Formula & Symmetry & Case & Functional & Remark & γ_surf [J m⁻²] \\
\hline
triclinic Ag₁₅CuCd₈Ge₈Se₃₂ (001) & #1 & - & DFT (r2SCAN) & - & 0.26 \\
hexagonal BaPt₄Cu (213̄2) & #187 & - & DFT (r2SCAN) & - & 1.48 \\
monoclinic Mg₁₂TeS₁₁ (001) & #11 & - & DFT (r2SCAN) & - & 0.28 \\
chalcopyrite MgSnP₂ (102) & - & - & r2SCAN+rVV10 & - & 0.93 \\
monoclinic Ca₇Mg₁₆BeF₄₈ (201̄) & #6 & - & DFT (r2SCAN) & - & 0.55 \\
orthorhombic TiPd₅In₄ (151) & #65 & - & DFT (r2SCAN) & - & 0.97 \\
Fe3Pt & Pm-3n & (321) surface & DFT (r2SCAN) & - & 2.28 \\
monoclinic In₃AsTe₃ (001) & #8 & - & DFT (r2SCAN) & - & 0.38 \\
triclinic Bi₈In₃IrTa₃SbO₂₈ (1̄12) & #1 & - & DFT (r2SCAN) & may be polar & 0.88 \\
monoclinic V₅B₁₂ (001) & #12 & - & DFT (r2SCAN) & - & 2.40 \\
cubic LiIr₄Bi₁₂ (100) & #204 & - & r2SCAN+rVV10 & - & 0.86 \\
Fe2SiB2 & Cmmm & (041) surface & DFT (r2SCAN) & - & 1.32 \\
tetragonal In₂AlSb₃ (100) & #119 & - & r2SCAN+rVV10 & - & 0.61 \\
CsAcTi2O6 & Pm-3m & (210) surface & r2SCAN+rVV10 & - & 1.04 \\
hexagonal Pt₅Al (112̄0) & #189 & - & DFT (r2SCAN) & - & 1.60 \\
monoclinic LiTaO₂ (010) & #8 & - & DFT (r2SCAN) & - & 1.64 \\
hexagonal YZrRe₄ (101̄2) & #186 & - & DFT (r2SCAN) & - & 2.69 \\
hexagonal HfNiAl (112̄0) & #189 & spin-restricted & DFT (r2SCAN) & - & 2.23 \\
triclinic ScAlGe₃O₉ (24̄1) & #2 & - & DFT (r2SCAN) & - & 1.30 \\
orthorhombic MgRhSn₂ (170) & #63 & - & DFT (r2SCAN) & - & 0.78 \\
cubic Ta₂NbRu (331) & #225 & - & DFT (r2SCAN) & - & 2.95 \\
orthorhombic LaPd₂Ge (100) & #62 & - & DFT (r2SCAN) & - & 1.14 \\
orthorhombic Ga₂SiSe (120) & #33 & - & DFT (r2SCAN) & - & 0.64 \\
alpha-GeSe (001) & #62 & - & r2SCAN+D4 & - & 0.31 \\